crystal  symmetry  case  theory  remark  local moment on the K atom (charge +2, in its PAW sphere) [μB]  local moment on the K atom (charge +1, in its PAW sphere) [μB]  local moment on the K atom (charge -1, in its PAW sphere) [μB]
4H-SiC  P63mc, No. 186  point defect K_C, on the 2b site with 4 Si neighbours at a mean 1.88 Å  r²SCAN  a lower state may be missing; the spin is unsure  0.02  0.04  0.03